DFT results

With r²SCAN, we obtain for a C dangling bond (backed by three Si) near the interface of SiO2 on the polar faces of 4H-SiC (0.8 Å into the 4H-SiC from interface 2, the C face, (000-1), of 4H-SiC against SiO2, total charge 0, reaction: C• + HF → C-F + H) (remark: one path at one site in one model; only H's modes are counted; not checked against measurements) a ZPE(TS) − ZPE(initial state), H isotope of -0.241 eV, a ZPE correction to the forward barrier (D) of -0.170 eV, a zero-point shift of the backward barrier, protium of 0.019 eV, a zero-point energy correction to the reverse barrier for deuterium of 0.014 eV, a ZPE correction to the reaction energy (H) of -0.260 eV and a ZPE(final state) − ZPE(initial state), D isotope of -0.184 eV.

Calculations on the aqueous reaction SiF₃-NHSiH₃ + F⁻ (Si–N cleavage, SiN_x cluster model) (plus 3 explicit H2O, etchant conc. 1 M, proceeding associatively) with LC-ωPBE-D3(BJ)/SMD//B3LYP-D4 (remark: this method missed its lab check; in ωB97M-V/SMD it lies below a neighboring minimum, so is no barrier from that side; the vibrations don't confirm a saddle) yield a ΔG of TS1 for Si-F bond formation at 25 °C with respect to the separate reactants of 22.3 kJ mol⁻¹.

Calculations on Al(C2H5)Cp adsorbed on Al-terminated Al3Ti(110) with rev-vdW-DF2 yield a net charge of the adsorbed species by Bader analysis of -0.45 e, an adsorption-induced work function shift Δφ for a surface area of 1.4 nm² per adsorbate of -0.30 eV and a maximum harmonic vibrational wavenumber of the adsorbate of 3134 cm⁻¹.

With RPBE on rescaled r2SCAN geometries, we obtain for an unsupported (0001) film with a thickness of 0.8 nm, made of molybdenum phosphide (#187) (conduction along [11̄00] at 300 K, ordered array of 5.5 fluorine adatoms per nm² on the upper face of 5 atomic layers ending in molybdenum on both sides) (remark: not checked against measurements) a ballistic conductance per unit width G/W of 7.17 G₀/nm, a ballistic conductance per unit cross-sectional area of 0.695 ×10¹⁵ S/m², a ballistic conductance per unit area relative to bulk of 1.16 and an electrical conductivity normalized to the bulk value for the same constant relaxation time of 0.498.

With HISS, we obtain for the H interstitial near the interface between HfO₂/SiO₂ and Si₀.₇₅Ge₀.₂₅(001) strained to Si (1.6 Å into the amorphous SiO2 from interface 1, the upper (001) face of Si0.75Ge0.25 against SiO2, bonded to 1 O at charge +1, bonded to 1 Si at charge -1) (remark: one site in one model; a lower state of another sort isn't counted; its depth differs with its charge; the same calculation in HSE06 missed its lab check) a Fermi level position above the Si₀.₇₅Ge₀.₂₅ VBM where the stable charge state changes between +1 and -1 of 0.06 eV.

With r²SCAN, we obtain for the Oᵢ-Si_Ga complex in IGZO (#10) (row-ordered Ga/Zn, charge state +1, at the O site coordinated to 1 Ga (1.94 Å) and 3 In (2.21–2.23 Å)) (remark: such values missed their lab check) an initial-state ΔBE(O 1s) vs. defect-free crystal (single atom at r = 0.9 Å from defect center) of 2.02 eV, an initial-state ΔBE(O 1s) vs. defect-free crystal (single atom at r = 1.8 Å from defect center) of 0.71 eV, an initial-state ΔBE(O 1s) vs. defect-free crystal (single atom at r = 1.9 Å from defect center) of 1.56 eV, an O 1s binding-energy shift from the defect-free crystal in the initial-state approximation (average of 2 atoms 2.0 Å from the defect center) of 0.63 eV, an initial-state ΔBE(O 1s) vs. defect-free crystal (single atom at r = 2.7 Å from defect center) of 0.92 eV and an O 1s binding-energy shift from the defect-free crystal in the initial-state approximation (average of 2 atoms 3.4 Å from the defect center) of 0.26 eV.

Calculations on the gas-phase reaction Ti(CH3)2Cp2 → Ti(CH3)2Cp + Cp with r2SCAN+rVV10//PBE0-D3(BJ) (remark: not checked against measurements) yield a reaction enthalpy ΔrH at T = 298 K of 327.5 kJ mol⁻¹.

Calculations on the Li + Hf system (two neutral atoms in free space) (lowest-lying state found, measured from the free-atom dissociation limit) with scalar-relativistic CCSD(T) (remark: not checked against measurements) yield an interaction energy ΔE_int at 0.4 Å of 677.9 eV, an interaction energy ΔE_int at 0.45 Å of 486.2 eV, an interaction energy ΔE_int at 0.5 Å of 355.3 eV and an interaction energy ΔE_int at 0.6 Å of 200.7 eV.